Simulation summary

formula  symmetry  method  remark  formation energy per atom [eV per atom]
trigonal Eu2H3I  P-3m1  DFT-r2SCAN  -  -1.06
C6Cl2N2S4  P21/c  r2SCAN+D3(BJ)  -  0.10
tetragonal Al4TlRh5  P4/mmm  PET-OMat-S (machine-learned potential)  -  -0.84
rhombohedral Nb3HfC3Si  R3m  DFT-PBEsol  -  -0.67
Ba8Cu3Pd3Zn2  P1  DFT (LDA)  doubtful: it includes the strain energy of another functional's geometry  -0.16
Hf6CuTeSe  P-6  DFT-r2SCAN  -  -0.49
rhombohedral CuYO3  R-3c  MS-B86bl  doubtful: it includes the strain energy of another functional's geometry  -1.89
monoclinic LaInGe2O7  C2/m  DFT-PBEsol  -  -2.20
orthorhombic Al2GaPdIr2Ti3  Amm2  DFT-PBEsol  -  -0.80
orthorhombic Sc4Cu4Se7S  Imm2  DFT-PBEsol  -  -0.97
tetragonal MnTlOSe  P4/nmm  DFT-r2SCAN  -  -0.81
trigonal GaAg2In6  P-3m1  PET-MAD-S 1.6 (machine-learned potential)  -  0.04
tetragonal ordered Mg0.6Hg0.4Se  I-4m2  DFT-HSE06  doubtful: it includes the strain energy of another functional's geometry  -0.97
monoclinic MoMgS4  P2/c  r2SCAN+rVV10  doubtful: it includes the strain energy of another functional's geometry  -0.79
MgCd2Hg2Se5  I-4m2  DFT-r2SCAN  -  -0.69
hexagonal AuTi4AsN2  P-6m2  DFT-PBEsol  -  -1.34